DFT results

At the DFT-r2SCAN level, Zn4Be3Si3O12S (P-43n) shows a bulk over shear modulus of 2.28, a longitudinal sound speed of 7.60 km/s, a transverse sound speed of 3.99 km/s, a mean sound speed of 4.47 km/s, a Debye temperature of 588 K and a minimum lattice thermal conductivity of 1.7 W/(m K).
According to DFT-r2SCAN, CoNi₅ intermetallic (No. 187) (remark: metallic, and in good metals electrons carry most of the heat) has a bulk over shear modulus of 2.27, a longitudinal sound speed of 6.13 km/s, a transverse sound speed of 3.23 km/s, a mean sound speed of 3.61 km/s, a Debye temperature of 489 K and a minimum lattice thermal conductivity of 1.5 W/(m K).
At the DFT-r2SCAN level, YCo₂Ga₅ intermetallic (No. 71) (remark: metallic, and in good metals electrons carry most of the heat) shows a bulk over shear modulus of 2.35, a longitudinal sound speed of 4.79 km/s, a transverse sound speed of 2.49 km/s, a mean sound speed of 2.79 km/s, a Debye temperature of 330 K and a minimum lattice thermal conductivity of 0.86 W/(m K).
At the r²SCAN+U level, AgFe(CO₃)₂ (No. 148) shows a bulk over shear modulus of 2.60, a longitudinal sound speed of 5.50 km/s, a transverse sound speed of 2.77 km/s, a mean sound speed of 3.11 km/s, a Debye temperature of 418 K and a minimum lattice thermal conductivity of 1.3 W/(m K).
According to DFT-r2SCAN, Ca₃Ga intermetallic (No. 11) (remark: metallic, and in good metals electrons carry most of the heat) has a bulk over shear modulus of 1.95, a longitudinal sound speed of 4.14 km/s, a transverse sound speed of 2.28 km/s, a mean sound speed of 2.54 km/s, a Debye temperature of 232 K and a minimum lattice thermal conductivity of 0.45 W/(m K).
According to DFT-r2SCAN, MgPd₄In intermetallic (No. 65) (remark: metallic, and in good metals electrons carry most of the heat) has a bulk over shear modulus of 3.96, a longitudinal sound speed of 4.34 km/s, a transverse sound speed of 1.89 km/s, a mean sound speed of 2.13 km/s, a Debye temperature of 252 K and a minimum lattice thermal conductivity of 0.71 W/(m K).
According to DFT-r2SCAN, Ba5ZnAl5 (P-6m2) (remark: metallic, and in good metals electrons carry most of the heat) has a bulk over shear modulus of 1.54, a longitudinal sound speed of 3.51 km/s, a transverse sound speed of 2.07 km/s, a mean sound speed of 2.29 km/s, a Debye temperature of 214 K and a minimum lattice thermal conductivity of 0.42 W/(m K).
At the DFT-r2SCAN level, the magnesium zirconium antimonide MgZrSb (No. 139) (remark: metallic, and in good metals electrons carry most of the heat) shows a bulk over shear modulus of 1.84, a longitudinal sound speed of 4.70 km/s, a transverse sound speed of 2.64 km/s, a mean sound speed of 2.93 km/s, a Debye temperature of 305 K and a minimum lattice thermal conductivity of 0.68 W/(m K).
According to DFT-r2SCAN, ScVFe intermetallic (No. 74) (remark: metallic, and in good metals electrons carry most of the heat) has a bulk over shear modulus of 1.82, a longitudinal sound speed of 5.72 km/s, a transverse sound speed of 3.22 km/s, a mean sound speed of 3.58 km/s, a Debye temperature of 424 K and a minimum lattice thermal conductivity of 1.1 W/(m K).
At the r²SCAN+rVV10 level, C14H9Cu2N5S2 (P-1) shows a bulk over shear modulus of 2.62, a longitudinal sound speed of 4.26 km/s, a transverse sound speed of 2.14 km/s, a mean sound speed of 2.40 km/s, a Debye temperature of 325 K and a minimum lattice thermal conductivity of 0.98 W/(m K).
According to r²SCAN+rVV10, KLaS2 (R-3m) has a bulk over shear modulus of 1.64, a longitudinal sound speed of 4.68 km/s, a transverse sound speed of 2.71 km/s, a mean sound speed of 3.01 km/s, a Debye temperature of 293 K and a minimum lattice thermal conductivity of 0.60 W/(m K).
According to r²SCAN+rVV10, SiP₂S₆ (No. 146) has a bulk over shear modulus of 1.49, a longitudinal sound speed of 4.81 km/s, a transverse sound speed of 2.86 km/s, a mean sound speed of 3.17 km/s, a Debye temperature of 345 K and a minimum lattice thermal conductivity of 0.78 W/(m K).